Computed values

LAK ΔSCF on r2SCAN geometries run on am-InGaZnO4, Ga atom (with a share of the trapped electrons; neighbours O at 1.89, 1.90 and 1.95 Å; nearest metal Zn at 2.42 Å; 1.75 Å from the defect) at an O vacancy (charge 0; the missing O was bonded to 1 In, 1 Ga and 1 Zn; nearest metals Zn at 1.7 Å, Ga at 1.7 Å, In at 2.5 Å, Ga at 2.6 Å and In at 2.9 Å) (remark: not checked against measurements; a learned potential made the glass; includes a lasting rearrangement of the glass) finished: core-electron binding energy shift ΔCEBE of Ga 2p from the Ga mean in the defect-free film = -0.96 eV
PBEsol ΔSCF on r2SCAN geometries run on beta-Ga2O3 (space group C2/m), Li on Ga's site, charge -2, on the Ga site with 6 O at 1.94 to 2.07 Å, atom: Ga with 6 O at 1.87 to 2.16 Å, 3.0 Å from the defect (remark: such values missed their lab check, which had only other elements) finished: gallium 2p core-electron binding energy minus its value at the same site in the defect-free lattice = -0.94 eV, Ga 2p BE shift referenced to the mean over Ga sites in the pristine host = -1.01 eV
HSE06 ΔSCF on r2SCAN geometries run on amorphous In-Ga-Zn oxide (In:Ga:Zn = 2:1:1), Ga atom (neighbours O at 1.88, 1.89, 1.91, 1.96 and 2.19 Å; nearest metal Zn at 2.94 Å), defect-free, quenched sample 5 (remark: not checked against measurements; a learned potential made the glass) finished: core-electron binding energy shift ΔCEBE of Ga 2p from the Ga mean in the defect-free film = -0.22 eV
HSE06 ΔSCF on r2SCAN geometries run on a-InGaO (In:Ga = 2:1), Ga atom (neighbours O at 1.77, 1.83, 1.87 and 1.91 Å; nearest metal In at 2.65 Å; 2.71 Å from the defect) at an O vacancy (charge +2; the missing O was bonded to 2 In and 2 Ga; nearest metals Ga at 2.2 Å, In at 2.6 Å, In at 2.7 Å, Ga at 2.7 Å and Ga at 3.4 Å) (remark: not checked against measurements; a learned potential made the glass; without the cell's charged background, about 0.2 eV higher per unit of positive charge) finished: core-electron binding energy shift ΔCEBE of Ga 2p from the Ga mean in the defect-free film = 0.29 eV
r2SCAN ΔSCF run on amorphous Ga-Zn oxide (Ga:Zn = 1:1), Ga atom (with a share of the trapped electrons; neighbours O at 1.83, 1.85 and 1.92 Å; nearest metal Zn at 2.51 Å; 1.6 Å from the defect) at an O vacancy holding one H (charge -1; as H on metal; the missing O was bonded to 2 Ga and 2 Zn; nearest metals Ga at 1.5 Å, Ga at 1.6 Å, Zn at 1.9 Å, Zn at 2.4 Å and Zn at 2.9 Å) (remark: not checked against measurements; a learned potential made the glass; metals trap two of the electrons, and in HSE06 such forms are almost never as stable as charge +1; without the cell's charged background, about 0.2 eV higher per unit of positive charge) finished: core-electron binding energy shift ΔCEBE of Ga 2p from the Ga mean in the defect-free film = -0.37 eV
r2SCAN ΔSCF run on amorphous In-Ga-Zn oxide (In:Ga:Zn = 1:2:1), Ga atom (neighbours O at 1.82, 1.85, 1.89 and 2.02 Å; nearest metal Ga at 2.80 Å; 2.25 Å from the defect) at an O vacancy (charge +2; the missing O was bonded to 2 Ga and 1 Zn; nearest metals Zn at 2.2 Å, Ga at 2.3 Å, Ga at 2.6 Å, Zn at 3.3 Å and Zn at 3.5 Å) (remark: not checked against measurements; a learned potential made the glass; without the cell's charged background, about 0.2 eV higher per unit of positive charge) finished: core-electron binding energy shift ΔCEBE of Ga 2p from the Ga mean in the defect-free film = 1.11 eV
HSE06 ΔSCF run on β-Ga2O3(001) capped with amorphous SiO2, Ga atom (bonded to 5 O at 1.82 to 1.99 Å; 2.0 Å into the β-Ga2O3 from the interface) in a stack (remark: atoms' shifts narrowly missed their lab check; one small model of the interface) finished: Ga 2p core-electron binding energy (CEBE) minus its mean inside the β-Ga2O3 = 0.76 eV
PBEsol ΔSCF on HSE06 geometries run on amorphous Al2O3/amorphous InGa3Zn2O8 heterostructure, Ga atom (bonded to 4 O at 1.86 to 1.93 Å; 2.0 Å from the defect's centre; 0.9 Å into the amorphous Al2O3 from the interface) at an O vacancy with added 2 H (charge +2; 0.9 Å into the amorphous InGa3Zn2O8 from the interface) in a stack (remark: atoms' shifts narrowly missed their lab check; one small model of the interface; includes a wider rearrangement of the stack; includes this model's interface dipole) finished: Ga 2p chemical shift from the average binding energy in the bulk-like region of the amorphous InGa3Zn2O8 in the absence of the defect = 0.65 eV, Ga 2p binding energy shift due to initial-state effects, relative to the line averaged over the interior of the amorphous InGa3Zn2O8 before the defect is introduced = 0.53 eV, core-hole relaxation contribution to the Ga 2p chemical shift vs. the defect-free a-InGa3Zn2O8 interior average = 0.12 eV
r2SCAN ΔSCF run on wurtzite GaN, As–P complex (As_N–P_N), charge 0, atom: Ga with 2 N at 1.91 Å, 1 P at 2.20 Å and 1 As at 2.25 Å, 2.2 Å from the defect (remark: such values missed their lab check, which had only other elements) finished: Ga 2p core-level shift relative to the perfect crystal = -0.31 eV, Ga 2p initial-state CLS vs. defect-free bulk = 0.16 eV, screening contribution to the Ga 2p binding-energy shift with respect to the pristine crystal = -0.47 eV
HSE06 ΔSCF run on amorphous HfO2/amorphous InGaZn4O7 heterostructure, Ga atom (bonded to 5 O at 1.84 to 2.26 Å; 1.8 Å into the amorphous InGaZn4O7 from the interface) in a stack (remark: atoms' shifts narrowly missed their lab check; one small model of the interface) finished: Ga 2p binding energy shift relative to the average inside the amorphous InGaZn4O7 = -0.46 eV
LAK ΔSCF on r2SCAN geometries run on a-InGaO (In:Ga = 1:2), Ga atom (neighbours O at 1.84, 1.93, 1.94, 1.97 and 1.99 Å; nearest metal Ga at 3.02 Å; 2.48 Å from the defect) at interstitial H (charge +1; as a hydroxyl; nearest metals Ga at 2.5 Å, Ga at 2.5 Å, Ga at 2.7 Å, Ga at 3.3 Å and Ga at 3.5 Å) (remark: not checked against measurements; a learned potential made the glass; without the cell's charged background, about 0.2 eV higher per unit of positive charge) finished: core-electron binding energy shift ΔCEBE of Ga 2p from the Ga mean in the defect-free film = 0.20 eV
HSE06 ΔSCF on r2SCAN geometries run on amorphous In-Ga oxide (In:Ga = 1:1), Ga atom (with a share of the trapped electrons; neighbours O at 1.86, 1.88 and 1.97 Å; nearest metal Ga at 2.58 Å; 1.53 Å from the defect) at an O vacancy (charge 0; the missing O was bonded to 1 In and 2 Ga; nearest metals Ga at 1.5 Å, Ga at 1.6 Å, In at 2.3 Å, In at 3.5 Å and Ga at 3.6 Å) (remark: not checked against measurements; a learned potential made the glass; includes a lasting rearrangement of the glass) finished: core-electron binding energy shift ΔCEBE of Ga 2p from the Ga mean in the defect-free film = -0.25 eV
PBEsol ΔSCF on HSE06 geometries run on SiO2 on the polar planes of GaN, Ga atom (bonded to 3 N at 1.85 to 1.87 Å; 2.3 Å from the defect's centre; 1.2 Å into the GaN from the interface at the Ga face (0001) of GaN) at a Ga dangling bond (backed by three N) with added H (charge +2; 1.1 Å into the amorphous SiO2 from the interface at the Ga face (0001) of GaN) in a stack (remark: atoms' shifts narrowly missed their lab check; one small model of the interface; the passivant doesn't stay bonded at the defect; a bond of the stack has broken; the defect has rebonded away from its first site) finished: EB(Ga 2p) − ⟨EB⟩(Ga 2p inside defect-free GaN) = 1.48 eV, Ga 2p core-level shift in the initial-state approximation, relative to the average for atoms inside the GaN in the absence of the defect = 1.51 eV, core-hole relaxation part of the Ga 2p chemical shift with respect to the mean line inside the defect-free GaN = -0.03 eV
LAK ΔSCF on r2SCAN geometries run on amorphous In-Ga-Zn-O (In:Ga:Zn = 1:3:2), Ga atom (with a share of the trapped electrons; neighbours O at 1.84, 1.85 and 1.92 Å; nearest metal Ga at 2.51 Å; 1.55 Å from the defect) at an O vacancy (charge 0; the missing O was bonded to 1 In and 3 Ga; nearest metals Ga at 1.4 Å, Ga at 1.5 Å, Ga at 2.4 Å, In at 2.4 Å and Ga at 3.2 Å) (remark: not checked against measurements; a learned potential made the glass) finished: core-electron binding energy shift ΔCEBE of Ga 2p from the Ga mean in the defect-free film = -0.43 eV
LAK ΔSCF on r2SCAN geometries run on a-GaZnO (Ga:Zn = 1:5), Ga atom (neighbours O at 1.83, 1.84, 1.87 and 1.93 Å; nearest metal Zn at 2.87 Å), defect-free, quenched sample 1 (remark: not checked against measurements; a learned potential made the glass) finished: core-electron binding energy shift ΔCEBE of Ga 2p from the Ga mean in the defect-free film = 0.10 eV
LAK ΔSCF on r2SCAN geometries run on amorphous In-Ga-Zn-O (In:Ga:Zn = 3:1:1), Ga atom (with a share of the trapped electrons; neighbours O at 1.87, 1.91 and 1.92 Å; nearest metal In at 2.66 Å; 1.61 Å from the defect) at an O vacancy (charge 0; the missing O was bonded to 3 In and 1 Ga; nearest metals Ga at 1.6 Å, In at 1.8 Å, In at 2.4 Å, In at 2.7 Å and In at 3.4 Å) (remark: not checked against measurements; a learned potential made the glass) finished: core-electron binding energy shift ΔCEBE of Ga 2p from the Ga mean in the defect-free film = -0.29 eV